DFT results

When the gas-phase dissociative ionization e⁻ + BMe(NH3) → BMe + NH3⁺ + 2 e⁻ is calculated with PBE0-D3(BJ)//ωB97X-D3(BJ) (remark: not checked against measurements), the thermochemical threshold at 0 K is 10.51 eV.

We ran ωB97M-V//ωB97X-D3(BJ) on TiCl2(NH3)⁺ formation from gas-phase TiCl3(NH3) (e⁻ + TiCl3(NH3) → TiCl2(NH3)⁺ + Cl + 2e⁻) (remark: not checked against measurements) and found that its thermochemical threshold at 0 K is 11.29 eV.